Computed values

Formula; Space group; Theory; Remark; Formation energy per atom [eV atom⁻¹]; measured
monoclinic Hf₂N₂O; P2; r2SCAN; -; -2.49; -
Ge2Ga2Te5; P-3m1; LDA; doubtful: it includes the strain energy of another functional's geometry; -0.08; -
rhombohedral Bi₂AlGaO₆; R3; LDA; doubtful: it includes the strain energy of another functional's geometry; -1.97; -
Li9Sn4; P63/mmc; PBE; -; -0.38; -
ScNbSi4; I4/mmm; PBEsol; -; -0.25; -
rhombohedral NaVS₂; R3m; MACE-MPA-0 (machine-learned potential); -; -1.01; -
orthorhombic Gd₂PtB₁₀; Pbam; PBE+U; -; -0.51; -
Bi2As4SeTe8; Cm; LDA; doubtful: it includes the strain energy of another functional's geometry; -0.07; -
trigonal ZnSiAs₂; P3m1; LDA; -; -0.07; ZnSiAs2 (I-42d): formation enthalpy = -92.9 kJ/mol
cubic Na₂Te; Fm3̄m; LDA; doubtful: it includes the strain energy of another functional's geometry; -0.91; formation enthalpy = -351.3 kJ/mol (298 K)
MgGdCo4; F-43m; PET-OMat-S (machine-learned potential); not the ground state; -0.09; -
hexagonal TaSiC₂; P6₃mc; rSCAN; doubtful: it includes the strain energy of another functional's geometry; 0.00; -
monoclinic PtAg₂NiSi₄; Pm; PBE; -; -0.13; -
trigonal ScFeAl₂O₆; P3̄m1; PBE; "not the ground state; doubtful: it includes the strain energy of another functional's geometry"; -2.63; -
CsLuScCAs; P42mc; PET-OMat-S (machine-learned potential); -; -0.42; -
PtAg2H2; Immm; PBE; doubtful: it includes the strain energy of another functional's geometry; 0.14; -